Ca2ThP2Br2 in R-3m / r2SCAN+rVV10 / hole effective mass in the lightest direction 0.77 m₀ / hole density-of-states effective mass 2.73 m₀ / separation ΔE between the top valence band and the next lower band at the hole band edge 0.00 eV / smallest energy separation to the next band among states near the valence band maximum 0.00 eV / depth of the highest opposite-spin valence state below the valence band maximum 0.00 eV
CdCl2-type NiO2 / r2SCAN+rVV10 / hole effective mass in the heaviest direction 8.496 m₀ / separation ΔE between the top valence band and the next lower band at the hole band edge 0.83 eV / hole effective mass averaged in the layer plane 2.74 m₀
TlLaCdSe3 in R3m / hybrid DFT (HSE06) / theoretical direct band gap 1.91 eV
CuNiV2O6 in P1 / r2SCAN+U / max. atomic moment 1.65 μB / J_s 0.12 T / ferromagnetic stabilization energy relative to the lowest competing magnetic order -17 meV per magnetic atom